DFT results

scalar-relativistic PBE0 predicts that a neutral Na atom interacting with a neutral Mo atom in vacuum (lowest electronic state found, relative to the separate atoms) (remark: not checked against measurements) has an interaction energy at a separation of 0.2 Å of 8699.9 eV, an interaction energy at a separation of 0.25 Å of 5384.9 eV, an interaction energy at a separation of 0.3 Å of 3505.8 eV, an interaction energy at a separation of 0.35 Å of 2398.9 eV, an interaction energy at a separation of 0.4 Å of 1714.4 eV and an interaction energy at a separation of 0.45 Å of 1261.8 eV.

scalar-relativistic MP2 predicts that a neutral B atom interacting with a neutral Ir atom in vacuum (lowest electronic state found, relative to the separate atoms) (remark: not checked against measurements; lacks spin-orbit coupling, which matters here; far from CCSD(T), as second order isn't enough) has an interaction energy at a separation of 1.4 Å of -2.953 eV and an interaction energy at a separation of 1.5 Å of -5.058 eV.

scalar-relativistic CCSD(T) gives a neutral Be atom interacting with a neutral B atom in vacuum (lowest electronic state found, relative to the separate atoms) (remark: not checked against measurements) an interaction energy at a separation of 1.2 Å of 4.263 eV, an interaction energy at a separation of 1.3 Å of 2.223 eV, an interaction energy at a separation of 1.4 Å of 0.949 eV and an interaction energy at a separation of 1.5 Å of 0.218 eV.

scalar-relativistic Hartree-Fock predicts that a neutral Be atom interacting with a neutral Sn atom in vacuum (lowest electronic state found, relative to the separate atoms) (remark: not checked against measurements) has an interaction energy at a separation of 1.5 Å of 7.683 eV, an interaction energy at a separation of 1.6 Å of 5.095 eV, an interaction energy at a separation of 1.8 Å of 1.887 eV, an interaction energy at a separation of 2 Å of 0.356 eV and an interaction energy at a separation of 2.2 Å of -0.259 eV.

scalar-relativistic LDA gives a neutral Al atom interacting with a neutral Re atom in vacuum (lowest electronic state found, relative to the separate atoms) (remark: not checked against measurements; lacks spin-orbit coupling, which matters here) an interaction energy at a separation of 0.9 Å of 174.4 eV, an interaction energy at a separation of 1 Å of 110.2 eV, an interaction energy at a separation of 1.1 Å of 69.80 eV, an interaction energy at a separation of 1.2 Å of 44.71 eV, an interaction energy at a separation of 1.3 Å of 28.70 eV and an interaction energy at a separation of 1.4 Å of 18.39 eV.

scalar-relativistic LDA predicts that a neutral F atom interacting with a neutral K atom in vacuum (lowest electronic state found, relative to the separate atoms) (remark: not checked against measurements) has an interaction energy at a separation of 0.9 Å of 47.66 eV, an interaction energy at a separation of 1 Å of 29.03 eV, an interaction energy at a separation of 1.1 Å of 18.04 eV, an interaction energy at a separation of 1.2 Å of 10.87 eV, an interaction energy at a separation of 1.3 Å of 5.647 eV and an interaction energy at a separation of 1.4 Å of 1.725 eV.

scalar-relativistic CCSD(T) predicts that a neutral Ni atom interacting with a neutral Pb atom in vacuum (lowest electronic state found, relative to the separate atoms) (remark: not checked against measurements) has an interaction energy at a separation of 0.8 Å of 492.7 eV and an interaction energy at a separation of 0.9 Å of 304.9 eV.

scalar-relativistic PBE0 gives a neutral He atom interacting with a neutral Li atom in vacuum (lowest electronic state found, relative to the separate atoms) (remark: not checked against measurements) an interaction energy at a separation of 0.6 Å of 22.52 eV, an interaction energy at a separation of 0.7 Å of 13.91 eV, an interaction energy at a separation of 0.8 Å of 8.621 eV, an interaction energy at a separation of 0.9 Å of 5.369 eV, an interaction energy at a separation of 1 Å of 3.376 eV and an interaction energy at a separation of 1.1 Å of 2.159 eV.

scalar-relativistic r2SCAN predicts that a neutral Mn atom interacting with a neutral Ba atom in vacuum (lowest electronic state found, relative to the separate atoms) (remark: not checked against measurements) has an interaction energy at a separation of 0.3 Å of 8591.2 eV, an interaction energy at a separation of 0.35 Å of 5800.5 eV, an interaction energy at a separation of 0.4 Å of 4071.6 eV, an interaction energy at a separation of 0.45 Å of 2909.6 eV, an interaction energy at a separation of 0.5 Å of 2078.9 eV and an interaction energy at a separation of 0.6 Å of 1118.8 eV.

scalar-relativistic Hartree-Fock predicts that an isolated pair of neutral B and Rh atoms (lowest electronic state found, relative to the separate atoms) (remark: not checked against measurements) has an interaction energy at a separation of 0.9 Å of 52.59 eV, an interaction energy at a separation of 1 Å of 28.92 eV, an interaction energy at a separation of 1.1 Å of 15.39 eV, an interaction energy at a separation of 1.2 Å of 7.626 eV, an interaction energy at a separation of 1.3 Å of 3.213 eV and an interaction energy at a separation of 1.4 Å of 0.799 eV.

scalar-relativistic LDA gives a neutral Be atom interacting with a neutral Tc atom in vacuum (lowest electronic state found, relative to the separate atoms) (remark: not checked against measurements) an interaction energy at a separation of 0.1 Å of 11633.3 eV, an interaction energy at a separation of 0.125 Å of 8005.3 eV, an interaction energy at a separation of 0.15 Å of 5785.7 eV, an interaction energy at a separation of 0.2 Å of 3384.2 eV, an interaction energy at a separation of 0.25 Å of 2195.5 eV and an interaction energy at a separation of 0.3 Å of 1486.5 eV.

scalar-relativistic Hartree-Fock gives a neutral Cs atom interacting with a neutral Pt atom in vacuum (lowest electronic state found, relative to the separate atoms) (remark: not checked against measurements; lacks spin-orbit coupling, which matters here) an interaction energy at a separation of 1.2 Å of 143.1 eV, an interaction energy at a separation of 1.3 Å of 91.71 eV, an interaction energy at a separation of 1.4 Å of 59.00 eV, an interaction energy at a separation of 1.5 Å of 37.90 eV, an interaction energy at a separation of 1.6 Å of 24.16 eV and an interaction energy at a separation of 1.8 Å of 9.401 eV.

scalar-relativistic LDA gives a neutral N atom interacting with a neutral Te atom in vacuum (lowest electronic state found, relative to the separate atoms) (remark: not checked against measurements) an interaction energy at a separation of 1 Å of 63.49 eV, an interaction energy at a separation of 1.1 Å of 37.54 eV, an interaction energy at a separation of 1.2 Å of 20.56 eV, an interaction energy at a separation of 1.3 Å of 9.794 eV, an interaction energy at a separation of 1.4 Å of 3.173 eV and an interaction energy at a separation of 1.5 Å of -0.744 eV.

scalar-relativistic Hartree-Fock predicts that an isolated pair of neutral Si and Cs atoms (lowest electronic state found, relative to the separate atoms) (remark: not checked against measurements) has an interaction energy at a separation of 2 Å of 5.436 eV, an interaction energy at a separation of 2.2 Å of 3.032 eV, an interaction energy at a separation of 2.4 Å of 1.554 eV, an interaction energy at a separation of 2.6 Å of 0.246 eV and an interaction energy at a separation of 2.8 Å of -0.548 eV.

scalar-relativistic r2SCAN predicts that a neutral C atom interacting with a neutral Mo atom in vacuum (lowest electronic state found, relative to the separate atoms) (remark: not checked against measurements) has an interaction energy at a separation of 0.9 Å of 58.52 eV, an interaction energy at a separation of 1 Å of 31.34 eV, an interaction energy at a separation of 1.1 Å of 15.51 eV, an interaction energy at a separation of 1.2 Å of 6.256 eV, an interaction energy at a separation of 1.3 Å of 0.860 eV and an interaction energy at a separation of 1.4 Å of -2.202 eV.

scalar-relativistic LDA gives a neutral He atom interacting with a neutral Cu atom in vacuum (lowest electronic state found, relative to the separate atoms) (remark: not checked against measurements) an interaction energy at a separation of 0.6 Å of 69.41 eV, an interaction energy at a separation of 0.7 Å of 40.52 eV, an interaction energy at a separation of 0.8 Å of 23.63 eV, an interaction energy at a separation of 0.9 Å of 13.65 eV, an interaction energy at a separation of 1 Å of 7.811 eV and an interaction energy at a separation of 1.1 Å of 4.441 eV.